Computed values

ordered Ca$_2$Hg$_{0.5}$Cd$_{0.5}$Pb [R-3m]
functional: r2SCAN
Ca 3d partial density of states at the Fermi level per eV per Ca atom: 0.12
Hg 5d partial density of states at the Fermi level per eV per Hg atom: 0.001
Cd 4d partial density of states at the Fermi level per eV per Cd atom: 0.001
Pb 6s partial density of states at the Fermi level per eV per Pb atom: 0.011
Pb 6p partial density of states at the Fermi level per eV per Pb atom: 0.063

FeNiP$_2$Y [I-4m2]
functional: r2SCAN
C$_{11}$: 284 GPa
C$_{12}$: 65.9 GPa
C$_{13}$: 90.2 GPa
C$_{33}$: 221 GPa
C$_{44}$: 113 GPa
C$_{66}$: 93.2 GPa

CuHfInSTe$_2$ [Cmcm]
functional: r2SCAN
electric field gradient (EFG) V$_{zz}$ at copper nuclei: 2.56 ×10²¹ V/m²
asymmetry parameter of the electric field gradient at Cu: 0.73
magnitude of the Cu quadrupole coupling constant: 13.6 MHz
highest Cu NQR frequency: 7.39 MHz
electric field gradient (EFG) V$_{zz}$ at indium nuclei: -5.75 ×10²¹ V/m²
asymmetry parameter of the electric field gradient at In: 0.31

Cl$_6$Fr$_2$KTl [Fm-3m]
functional: HSE06
computed band gap E$_g$: 3.73 eV

Gd$_3$O$_7$Ta [Cmcm]
functional: r2SCAN
mean net atomic charge of Gd from Bader analysis: 2.18 e
mean net atomic charge of Ta from Bader analysis: 3.02 e
mean net atomic charge of O from Bader analysis: -1.37 e

LaAl12 [I4/mmm]
functional: r2SCAN
ħω_p (intraband, unscreened): 6.49 eV
minimum unscreened plasma energy over polarizations: 6.38 eV
lowest plasmon energy ħω_pl: 14.72 eV
−Re(ε)/Im(ε) at a wavelength of 633 nm: 1.3
solar absorptivity of the opaque material: 16 %
VLT (10 nm film): 10 %

La2MgN [Imma]
functional: r2SCAN+rVV10
heat of formation: -0.76 eV atom⁻¹

RhPt3Ga2 [Pmc21]
functional: r2SCAN
C$_{abs}$/V of a small sphere in water (400–700 nm): 16 μm²/μm³
C$_{abs}$/V of a small sphere in water (700–1350 nm): 3.9 μm²/μm³

I$_6$In$_5$K [C2/m]
functional: r2SCAN+rVV10
shortest In–I bond length: 3.44 Å
shortest K–I bond length: 3.46 Å

AgMg2WO6 [P1]
functional: r2SCAN shifted to the HSE06 gap
long-wavelength refractive index: 2.47
clamped-ion dielectric permittivity ε(∞): 6.08
RI at 589 nm: 1.77
long-wavelength birefringence: 0.396
birefringence at a wavelength of 589 nm: 0.567
direct absorption edge (α = 1 μm⁻¹): 1.39 eV

K$_4$O$_{12}$Pu$_3$Sr [R-3]
functional: r2SCAN+U
magnetic moment: 0.30 μB per atom

Al$_9$MgPt$_2$ [I4$_1$/amd]
functional: r2SCAN
remark: metallic, and in good metals electrons carry most of the heat
ratio of bulk modulus to shear modulus: 2.56
longitudinal acoustic velocity: 5.50 km s⁻¹
transverse elastic wave velocity v$_t$: 2.79 km s⁻¹
Debye velocity: 3.12 km s⁻¹
Debye temperature: 364 K
minimum lattice thermal conductivity κ$_{min}$: 0.94 W/mK

Ni$_4$Si$_4$Y$_3$ [Immm]
functional: r2SCAN
remark: metallic, and in good metals electrons carry most of the heat
ratio of bulk modulus to shear modulus: 2.22
longitudinal acoustic velocity: 6.04 km s⁻¹
transverse elastic wave velocity v$_t$: 3.20 km s⁻¹
Debye velocity: 3.58 km s⁻¹
Debye temperature: 418 K
minimum lattice thermal conductivity κ$_{min}$: 1.1 W/mK

In$_6$SnSr [Cmmm], 119Sn Mössbauer spectrum
functional: r2SCAN
δ(Sn) relative to CaSnO$_3$ or SnO$_2$: 2.43 mm/s
nuclear quadrupole splitting of Sn: 0.94 mm/s
electric field gradient (EFG) V$_{zz}$ at tin nuclei: -10.9 ×10²¹ V/m²
asymmetry parameter of the electric field gradient at Sn: 0.48

BaP$_2$RhTi [I-4m2]
functional: r2SCAN
interband contribution to ε$_2$ at 0.5 eV: 15
interband contribution to ε$_2$ at 0.75 eV: 19
interband contribution to ε$_2$ at 1 eV: 17
interband contribution to ε$_2$ at 1.25 eV: 13
interband contribution to ε$_2$ at 1.5 eV: 11
interband contribution to ε$_2$ at 2 eV: 7.2

Au$_6$GaSi [P-1]
functional: r2SCAN
average Bader volume of Au: 20.3 Å^3
average Bader volume of Ga: 13.2 Å^3
average Bader volume of Si: 11.5 Å^3